DFT results

| compound | space group | case | functional | remark | result |
|---|---|---|---|---|---|
| LaLuSi2O7 | C2 | Al substituting for Si, 16.7% Al | DFT-PBE | - | net spin magnetic moment per cell 0.972 μ_B; maximum local spin moment 0.174 μ_B |
| Bi3SbSe3Te3 | - | As incorporated on the Se sublattice (As_Se) (next to 3 Bi) in a sheet, 1 out of 6 | r2SCAN+D4 | doubtful: the moment doesn't fit the electron count, so bands are partly filled on this k-mesh | net spin magnetic moment per cell 0.778 μ_B; maximum local spin moment 0.122 μ_B |
| Al2PSb | P-4m2 | neutral Al-on-Sb antisite defect (Al_Sb), 32 atoms/cell | DFT-PBE | doubtful: the moment doesn't fit the electron count, so bands are partly filled on this k-mesh | net spin magnetic moment per cell 1.555 μ_B; maximum local spin moment 0.105 μ_B |
| GeSi2O6 | C2 | N substituting for O (site 1 of 3), 4.17% N | DFT-PBE | - | net spin magnetic moment per cell 1 μ_B; maximum local spin moment 0.542 μ_B |
| willemite-II Si3N4 | I-43d | neutral N vacancy, 28-atom cell | DFT (LDA) | - | net spin magnetic moment per cell 0.999 μ_B; maximum local spin moment 0.090 μ_B |
| CdZnIn4O8 | F-43m | N incorporated on the O sublattice (N_O) (next to 3 In and 1 Zn), with 6.25% nitrogen | WC | - | net spin magnetic moment per cell 1 μ_B; maximum local spin moment 0.565 μ_B |
| GaS | - | As incorporated on the S sublattice (As_S) in a sheet, 1 out of 18 | HSE06@PBE | doubtful | net spin magnetic moment per cell 1 μ_B |
| Ga3AlAs4 | P3m1 | neutral As vacancy (site 4 of 4), 32-atom cell | rSCAN | doubtful: the moment doesn't fit the electron count, so bands are partly filled on this k-mesh | net spin magnetic moment per cell 0.543 μ_B; maximum local spin moment 0.071 μ_B |
| CuPt-ordered AlGaAs2 | R3m | neutral Ga-site vacancy (V_Ga), 28 atoms/cell | DFT (r2SCAN) | doubtful: the moment doesn't fit the electron count, so bands are partly filled on this k-mesh | net spin magnetic moment per cell 1.15 μ_B; maximum local spin moment 0.213 μ_B |
| NbCo2 | Fd-3m | neutral Nb-site vacancy (V_Nb), 24 atoms/cell | DFT-PBEsol | doubtful | net spin magnetic moment per cell 0.005 μ_B; maximum local spin moment 0.000 μ_B; spin polarization near the Fermi level -5.44 % |
| ScGa2AlN4 | P-42m | Sn incorporated on the Al sublattice (Sn_Al), 1 out of 4 | DFT-PBE | doubtful | net spin magnetic moment per cell 0.394 μ_B; maximum local spin moment 0.030 μ_B |
| beta-Li3N | P63/mmc | neutral H interstitial, 24-atom cell | SCAN | doubtful | net spin magnetic moment per cell 0.951 μ_B |